Calculated properties

formula, case, functional, shortest Nb–Al interatomic distance involving the solute [Å], shortest Nb–Rh interatomic distance involving the solute [Å], Hirshfeld magnetic moment of the niobium solute [Bohr magnetons], Voronoi volume of the Nb solute [Å^3]
Nb substituting for Rh at the Σ5 (310)[001] symmetric tilt grain boundary in RhAl with the CsCl structure, "lowest-energy site, one solute atom per 0.84 nm²", r2SCAN, 2.71, 2.83, 0.00, 16.4